compound  symmetry  case  theory  remark  result
Ce-substituted Hf0.25Zr0.75O2 (monoclinic, P21/c) with a Ce cation fraction of 3.12%  -  stress-free, one quasi-random Zr24Hf7CeO64 cell  r²SCAN+rVV10  -  mean static permittivity (at fixed strain) 19.7; lowest principal static permittivity (at fixed strain) 16.1; middle principal static permittivity (at fixed strain) 20.6; highest principal static permittivity (at fixed strain) 22.3
alpha-BeO  -  vacancy-assisted diffusion of substitutional carbon on oxygen sites, path: the lowest for long-range travel within one plane, charge 0  DFT (r2SCAN)  not checked against measurements  migration barrier 3.06 eV
bare NiSi(010), in the setting Pnma, whose b is the shortest axis  -  surface Si atom (bonded to 4 Ni and Si, and to Si of the adsorbate; 0.1 Å above the adsorbate-free surface's top heavy atom) beside reacted SiMeCl3 (split into CH3Cl2Si (on Ni and Si) and Cl (on Si)), coverage 0.89 per nm²  r²SCAN+rVV10  the thin slab distorts; the surface is metastable, as it has a lower form; other products may be lower  shortest bond length Si-Ni 2.33 Å; longest bond length Si-Ni 2.43 Å; bond length Si-Si 2.45 Å; bond length Si-Si (to the adsorbate) 2.32 Å
H/Si0.5Ge0.5(100)-(2×1) (two H per dimer, one on each atom)  -  reaction SiH3Me → SiH2Me* + H* (opening one of the surface's Si-Ge bonds; SiH3Me = methylsilane), 1.22 nm² cell, gas at 10 Pa  transition-state theory on r²SCAN+rVV10  this method missed its lab check on sticking probabilities; one random arrangement of the alloy; with estimated vibrations  Arrhenius activation energy of the reaction from the adsorbed state (250 °C) 1.97 eV; log10 of the prefactor of the reaction from the adsorbed state in s⁻¹ (250 °C) 12.9; log10 of the rate constant of the reaction from the adsorbed state in s⁻¹ (250 °C) -6.1; log10 of the reverse rate constant in s⁻¹ (250 °C) -6.7; log10 of the reaction probability per collision (250 °C) -19.6
HfO2  Pca21  interstitial N, with the pure elements as reservoirs  hybrid DFT (HSE06)  a lower state may be missing; not checked against measurements  formation energy with Fermi level at valence band top (charge -1) 7.55 eV; formation energy with Fermi level at valence band top (charge -3) 14.64 eV
gas-phase dissociative electron attachment e⁻ + GeEtCl3 → GeCl3⁻ + C2H5  -  -  r²SCAN-D4//ωB97X-D3(BJ)  not checked against measurements  thermochemical threshold energy at 0 K -0.78 eV
wurtzite AlN containing 8.33 at.% gadolinium relative to total cations  -  (0001) film at 0% biaxial strain, one quasi-random Al44Gd4N48 cell, single domain  DFT-PBEsol  the same calculation in r2SCAN+rVV10 missed its lab check  piezoelectric constant d33,f of a clamped film (along its normal) 5.56 pm/V
B- and P-doped silica glass with B:P:Si = 3:2:14 (simulated as Si28B6P4O75)  -  one Xe atom, at one cell's lowest site, centred 2.95 Å from the nearest atom of the undisturbed glass, closest contact Xe to O 3.20 Å, at rest  r²SCAN+rVV10  the glass is a bond-switching model  harmonic wavenumber of the guest with the glass held still (highest mode) 80 cm-1; harmonic wavenumber of the guest with the glass held still (2nd highest mode) 50 cm-1; harmonic wavenumber of the guest with the glass held still (3rd highest mode) 30 cm-1
diamond-structure Ge (Fd-3m) in which Si replaces 1.85% of the atoms (N_Si = 8.1×10²⁰ cm⁻³)  -  periodic array of neutral dopants, at the undoped r2SCAN lattice, no spin-orbit coupling, conduction band edge taken at L  HSE06 on r²SCAN geometries  not checked against measurements  energy of the conduction valley at Γ relative to the band edge (undoped host) -0.035 eV; change on doping in the energy of the conduction valley at Γ relative to the band edge 0.017 eV; energy of the conduction valley at 0.81 of the way from Γ to X relative to the band edge (undoped host) 0.318 eV; change on doping in the energy of the conduction valley at 0.81 of the way from Γ to X relative to the band edge -0.016 eV
AlCu  C2/m  aluminum-site magnesium (Mg_Al), the 2d Al site, cell with β = 125°  RPBE + defect scattering theory  not checked against measurements  residual resistivity in the dilute limit (averaged over directions) 1.83 μΩ cm per at.%
hydroxylated monoclinic ZrO2(-111), with 4.5 bridging OH per nm², carrying the product of O-H* + RuCp2 → O-Ru(C5H5)* + CpH  -  reaction Ru(C5H5)* + H2 → RuH(C5H5)* + H* (with that H on an atom that held the fragment), 1.33 nm² cell  HSE06-D3(BJ)//r²SCAN+rVV10  not checked against measurements; the precursor's own reaction is doubtful  reaction energy (from the separated reactants to the adsorbed products) -0.73 eV
(0001) surface of rhenium carrying 3.8 Cl per nm² on the terrace  -  etch step *ReCl4 + *Cl → ReCl5(g) (the Re is an adatom, and takes Cl from the terrace), 1.05 nm² cell  r²SCAN+rVV10  -  Bader charge of the reacting Cl atom at the transition state -0.52 e
Mg in place of one Al atom in the top plane of the Al/Rh-terminated RhAl(110) surface  -  -  rev-vdW-DF2  -  height of Mg above the clean surface's top atoms 0.27 Å; displacement of Mg from the lattice site 0.27 Å; distance from Mg to the nearest Rh 2.70 Å; distance from Mg to the nearest Al 3.01 Å; Bader charge of Mg 1.42 e; largest displacement of a host atom 0.08 Å
OH-covered (0001) face of α-Al2O3 bearing 15.3 bridging OH groups per square nanometre  -  ordered monolayer of the aminosilane C14H16F17NSi (O-H* + R-SiMe2(NMe2) → O-SiMe2R* + HNMe2, R = 1H,1H,2H,2H-perfluorodecyl), 2.56 molecules per nm², 2 per cell  r²SCAN+rVV10 on rev-vdW-DF2 geometries  not checked against measurements  reaction energy per molecule (from the uncoated surface and the gas, negative if favourable) -1.13 eV
MeOH adsorbed on bare cubic TaN(100), distorted  -  coverage 0.65 per nm², intact  RPBE  the same calculation in r2SCAN+rVV10 missed its lab check; the thin slab distorts; the surface is metastable, as it has a lower form  adsorption energy (negative if bound) -0.46 eV
amorphous WO3 with 4.1 OH per nm² (a model of tungsten's native oxide)  -  reaction Ru(cymene)(chd) → C16H21Ru* + H* (by C-H scission; Ru(cymene)(chd) = (1,3-cyclohexadiene)(p-cymene)ruthenium), 1.46 nm² cell  rev-vdW-DF2//r²SCAN+rVV10  not checked against measurements; one patch of a glass that a learned potential made  reaction energy (from the separated reactants to the adsorbed products) 0.12 eV
CH3Cl adsorbed on Mo(110)  -  -  detailed balance with unit sticking on r²SCAN+rVV10//rev-vdW-DF2  the same calculation in rev-vdW-DF2 missed its lab check on binding energies  log10 of the desorption rate constant in s⁻¹ (200 °C) 7.3; log10 of the desorption rate constant in s⁻¹ (300 °C) 8.7; log10 of the desorption rate constant in s⁻¹ (400 °C) 9.6
tetragonal (P42/nmc) ZrO2 with Sc on 3.12% of the cation sites and Nb on 3.12% of the cation sites  -  stress-free, one quasi-random Zr30ScNbO64 cell  DFT-PBEsol  not checked against measurements  mean optical permittivity 5.61
clean (110) facet of W  -  reaction HfCl4 → HfCl3* + Cl* at a full inhibitor layer of trichloro(propyl)silane (bound by Si(nPr)Cl3 → SiC3H7* + 3 Cl*; 1.3 per nm²), less one molecule per cell,, 1.48 nm² cell  r²SCAN+rVV10  -  Bader charge of the reacting Hf atom at the transition state 1.94 e; Bader charge of the reacting Cl atom at the transition state -0.66 e
Si(001)-(2×1)-H surface with SB steps (unrebonded)  -  reaction Si3H8(g) + H* → SiH3* + Si2H6(g) (exchange with a surface group; the molecule's Si atom gives one of its own H atoms to the leaving group, and takes the surface's) at a surface Si atom at a step's edge, 4.73 nm² cell  rev-vdW-DF2//r²SCAN+rVV10  not checked against measurements  activation barrier (from the adsorbed state) 1.53 eV; transition-state energy (relative to the separated reactants) 1.16 eV; reverse barrier (from the adsorbed products) 1.53 eV; overall barrier (largest rise from any state to a later one, desorption included) 1.54 eV
bilayer-stepped 4H-SiC(000-1), otherwise H-saturated  -  reaction Si2H6(g) → SiH3* + SiH3* (dissociative adsorption) at two neighbouring atoms of a step's edge (bare Si and bare Si), 2.62 nm² cell  r²SCAN+rVV10  a structure isn't fully relaxed; its electronic state is in doubt  zero-point correction to the reaction energy (from the separated reactants to the product) 0.09 eV
SiBrI(ads) → SiBr(ads) + I(ads) on Si-terminated C54-phase TiSi2(111)  -  -  r²SCAN+rVV10//rev-vdW-DF2  the same calculation in rev-vdW-DF2 missed its lab check; no saddle, as the path falls straight to the products  energy of the proposed path's top above the adsorbed reactant 0.45 eV
ZB GaAs  -  gallium-site indium (In_Ga)  DD-RSH-CAM  -  only stable charge 0.00 e
WSi2  I4/mmm  Al_W at the (110) stacking fault, with a shift of 1/4[1-11]  RPBE on r²SCAN geometries  not checked against measurements  segregation energy (on the site nearest the fault plane, negative if bound) -0.214 eV
interstitial O2 molecule in amorphous In-Ga-Zn oxide (In:Ga:Zn = 4:2:3)  -  mean over sites beside voids  DD-PBE0  a learned potential made the glass; not checked against measurements, and a related check on crystals missed  transition level below conduction band (-1/-2) 0.64 eV; transition level below conduction band (0/-2) 0.91 eV; transition level below conduction band (0/-1) 1.17 eV
the gas-phase reaction Rh(MeCp)(CO)2 + H2 → RhH(CO)2 + MeCpH  -  -  transition-state theory on PBE0-D3(BJ)  not checked against measurements; the saddle lies below the separated products; oxidative addition wasn't searched  log10 of the rate per molecule in s⁻¹ under 100 Pa of the co-reactant (200 °C) -10.6; log10 of the rate per molecule in s⁻¹ under 100 Pa of the co-reactant (300 °C) -8.1; log10 of the rate per molecule in s⁻¹ under 100 Pa of the co-reactant (400 °C) -6.3
amorphous indium zinc oxide with an atomic In:Zn ratio of 1:3  -  Zn atom (bonded to 4 O; 3.92 Å from the defect) at interstitial H (charge -1; as H on metal; nearest metals Zn at 1.7 Å, Zn at 1.7 Å, Zn at 2.5 Å, Zn at 2.7 Å and Zn at 2.8 Å)  DFT (r2SCAN)  such values missed their lab check; a learned potential made the glass; usually not the lowest form at this charge  quadrupole coupling C_Q of ⁶⁷Zn 14.9 MHz; field-gradient asymmetry η 0.61
gas-phase ion-pair formation e⁻ + Si(NHtBu)2 → Si(NHtBu)⁻ + NHtBu⁺ (rearranged) + e⁻  -  -  PBE0-D3(BJ)//ωB97X-D3(BJ)  not checked against measurements; a ground state's spin is unsure  thermochemical threshold energy at 0 K 8.61 eV
the gas-phase reaction SiH3OCH(CH3)2 → SiHOCH(CH3)2 + H2  -  -  r²SCAN-D4//PBE0-D3(BJ)  the same calculation in ωB97M-V missed its lab check on main-group barriers  activation enthalpy at 298 K (one step) 244.3 kJ/mol
C  Fd-3m  interstitial B, charge +1  HSE06 (partly with r²SCAN force constants) + T-matrix  not checked against measurements; from a small supercell, whose images affect the defect strongly  resonant phonon-scattering frequency 7.4 THz
Cu interstitial in a-SiBCN with 8% H  -  mean over cells' lowest sites  PBEsol on r²SCAN geometries  not checked against measurements; the glass is a bond-switching model; the guest binds to a flaw of the glass in some cells; an electronic state is unsure; this method may prefer other sites  transition level above valence band (+2/+1) 0.02 eV
interstitial H near the interface of orthorhombic Hf0.5Zr0.5O2(100) on amorphous SiO2  -  2.7 Å into the amorphous SiO2 from interface 2, bonded to 1 O at charge +1, bonded to 1 Si + 1 Zr at charge -1  DFT (r2SCAN)  one site in one model; one charge is only metastable; the same calculation in HSE06 missed its lab check  transition level above valence band of orthorhombic Hf0.5Zr0.5O2 (+1/0) 5.68 eV